DFT results

binary-encounter-Bethe (BEB) theory on Hartree-Fock orbitals with an ωB97M-V threshold predicts that gaseous WF(OH) (name: fluoro(hydroxo)tungsten) (remark: not checked against measurements; Hartree-Fock's electronic state may differ from DFT's; a ground state's spin is unsure) has a maximum total electron-impact ionization cross section of 7.53 Å² and an energy of the electron-impact ionisation cross-section maximum of 82 eV.
rev-vdW-DF2//r²SCAN+rVV10 predicts that the reaction H(surface) + HI(g) → I(surface) + H2(g) on Si(111) with top-site H termination (one H per top Si atom) and 7.8 I per nm² substituted for H (surface unit cell of 1.15 nm²) (remark: r2SCAN+rVV10 missed its lab check on metals) has a mean ΔE_rxn from zero up to this coverage of -0.67 eV and a mean ΔE_rxn from 5.2 nm⁻² up to this coverage of -0.32 eV.